First-principles data

crystal	space group	method	result
hafnium zirconium platinum sulfide (HfZrPtS6)	P3m1, No. 156	rVV10	elastic constant C13 15.30 GPa; elastic constant C33 41.69 GPa; elastic constant C44 12.94 GPa; Poisson's ratio (Hill average) 0.236
Na2MgSiSe4	I-42m, No. 121	DFT-PBEsol	elastic constant C13 24.36 GPa; elastic constant C33 55.26 GPa; elastic constant C44 0.66 GPa; Poisson's ratio (Hill average) 0.433
La2PSe	P4/mmm, No. 123	DFT (LDA)	elastic constant C13 23.09 GPa; elastic constant C33 214.9 GPa; elastic constant C44 29.22 GPa; Poisson's ratio (Hill average) 0.266; longitudinal speed of sound in a polycrystal 4.955 km/s; transverse speed of sound in a polycrystal 2.799 km/s
Hf3Cu	P4/mmm	DFT-HSE06	elastic constant C13 83.16 GPa; elastic constant C33 167.6 GPa; elastic constant C44 66.54 GPa; Poisson's ratio (Hill average) 0.277; longitudinal speed of sound in a polycrystal 3.924 km/s; transverse speed of sound in a polycrystal 2.180 km/s
ordered BeSe0.4Te0.6	I-4m2, No. 119	DFT-PBEsol	elastic constant C13 45.13 GPa; elastic constant C33 108.0 GPa; elastic constant C44 55.14 GPa; Poisson's ratio (Hill average) 0.226; longitudinal speed of sound in a polycrystal 5.089 km/s; transverse speed of sound in a polycrystal 3.029 km/s
intermetallic Co3AlNi2	P3m1, No. 156	DFT-PBEsol	elastic constant C13 115.4 GPa; elastic constant C33 403.8 GPa; elastic constant C44 89.52 GPa; largest spin moment on one atom 1.680 μB; Poisson's ratio (Hill average) 0.296; longitudinal speed of sound in a polycrystal 6.357 km/s
intermetallic VMnCd	I4mm, No. 107	DFT-HSE06	elastic constant C13 101.8 GPa; elastic constant C33 183.9 GPa; elastic constant C44 92.48 GPa; Poisson's ratio (Hill average) 0.252; longitudinal speed of sound in a polycrystal 5.728 km/s; transverse speed of sound in a polycrystal 3.298 km/s
Li2ZnGeTe4	I-4	DFT-PBEsol	elastic constant C13 25.79 GPa; elastic constant C33 39.51 GPa; elastic constant C44 17.28 GPa; Poisson's ratio (Hill average) 0.326; longitudinal speed of sound in a polycrystal 3.071 km/s; transverse speed of sound in a polycrystal 1.560 km/s
ordered MgS0.8Se0.2	I4/mmm, No. 139	DFT-PBEsol	elastic constant C13 39.11 GPa; elastic constant C33 146.2 GPa; elastic constant C44 51.30 GPa; Poisson's ratio (Hill average) 0.217; longitudinal speed of sound in a polycrystal 6.891 km/s; transverse speed of sound in a polycrystal 4.143 km/s
intermetallic BaSr2Mg	P4/mmm, No. 123	DFT-PBEsol	elastic constant C13 11.88 GPa; elastic constant C33 18.34 GPa; elastic constant C44 12.81 GPa; Drude plasma energy (mean over directions) 2.739 eV; Drude plasma energy (in the basal plane) 2.846 eV; Drude plasma energy (along c) 2.511 eV
KTlH2F4	I422	DFT-PBEsol	elastic constant C13 18.81 GPa; elastic constant C33 49.91 GPa; elastic constant C44 7.72 GPa; Poisson's ratio (Hill average) 0.335; longitudinal speed of sound in a polycrystal 3.094 km/s; transverse speed of sound in a polycrystal 1.541 km/s
CoAuAgIn2	P3m1	DFT-PBEsol	elastic constant C13 65.50 GPa; elastic constant C33 172.3 GPa; elastic constant C44 34.98 GPa; largest spin moment on one atom 1.069 μB; Poisson's ratio (Hill average) 0.363; longitudinal speed of sound in a polycrystal 3.703 km/s
Zr2HfS2Se4	P3m1	rVV10	elastic constant C13 11.64 GPa; elastic constant C33 43.46 GPa; elastic constant C44 10.68 GPa; Poisson's ratio (Hill average) 0.240
dicesium zinc tetrachloride	I4/mmm, No. 139	DFT-PBEsol	elastic constant C13 12.42 GPa; elastic constant C33 35.92 GPa; elastic constant C44 4.27 GPa; Poisson's ratio (Hill average) 0.314; longitudinal speed of sound in a polycrystal 2.828 km/s; transverse speed of sound in a polycrystal 1.473 km/s
intermetallic SrTbZn2Ga2	P-3m1, No. 164	DFT-PBEsol	elastic constant C13 28.09 GPa; elastic constant C33 76.34 GPa; elastic constant C44 29.59 GPa; largest spin moment on one atom 5.893 μB; Poisson's ratio (Hill average) 0.207; longitudinal speed of sound in a polycrystal 4.064 km/s
BaB2SiO6	R-3, No. 148	DFT-PBEsol	elastic constant C13 93.33 GPa; elastic constant C33 118.6 GPa; elastic constant C44 35.10 GPa; Poisson's ratio (Hill average) 0.306; longitudinal speed of sound in a polycrystal 6.923 km/s; transverse speed of sound in a polycrystal 3.658 km/s
NaLiZnTe2	P3m1	DFT-PBEsol	elastic constant C13 13.94 GPa; elastic constant C33 40.33 GPa; elastic constant C44 11.41 GPa; Poisson's ratio (Hill average) 0.277; longitudinal speed of sound in a polycrystal 3.211 km/s; transverse speed of sound in a polycrystal 1.784 km/s
gold iridium selenide (AuIrSe2)	R-3m, No. 166	DFT-PBEsol	elastic constant C13 89.52 GPa; elastic constant C33 285.6 GPa; elastic constant C44 13.86 GPa; Poisson's ratio (Hill average) 0.377; longitudinal speed of sound in a polycrystal 3.772 km/s; transverse speed of sound in a polycrystal 1.676 km/s
intermetallic MgHfZrAg	P4mm, No. 99	DFT-PBEsol	elastic constant C13 71.89 GPa; elastic constant C33 113.7 GPa; elastic constant C44 62.10 GPa; Drude plasma energy (mean over directions) 3.976 eV; Drude plasma energy (in the basal plane) 3.959 eV; Drude plasma energy (along c) 4.008 eV
intermetallic Ru3PtNi2	P3m1, No. 156	DFT-r2SCAN	elastic constant C13 174.4 GPa; elastic constant C33 395.5 GPa; elastic constant C44 93.17 GPa; largest spin moment on one atom 0.988 μB; Poisson's ratio (Hill average) 0.307; longitudinal speed of sound in a polycrystal 5.690 km/s
potassium beryllium antimonide (KBeSb)	P-6m2, No. 187	AM05	elastic constant C13 4.82 GPa; elastic constant C33 45.87 GPa; elastic constant C44 12.51 GPa; Poisson's ratio (Hill average) 0.207; longitudinal speed of sound in a polycrystal 4.274 km/s; transverse speed of sound in a polycrystal 2.598 km/s
intermetallic TaCo2Al	P4/mmm, No. 123	DFT-PBEsol	elastic constant C13 161.2 GPa; elastic constant C33 330.3 GPa; elastic constant C44 127.2 GPa; Poisson's ratio (Hill average) 0.299; longitudinal speed of sound in a polycrystal 5.694 km/s; transverse speed of sound in a polycrystal 3.051 km/s
Ra4SbP3H4	R3m	DFT-PBEsol	elastic constant C13 20.93 GPa; elastic constant C33 36.07 GPa; elastic constant C44 21.37 GPa; Poisson's ratio (Hill average) 0.279; longitudinal speed of sound in a polycrystal 2.978 km/s; transverse speed of sound in a polycrystal 1.648 km/s
Al7P5As2	R3m	DFT-PBEsol	elastic constant C13 44.23 GPa; elastic constant C33 158.7 GPa; elastic constant C44 38.54 GPa; Poisson's ratio (Hill average) 0.274; Vickers hardness (empirical estimate) 6.623 GPa; longitudinal speed of sound in a polycrystal 7.129 km/s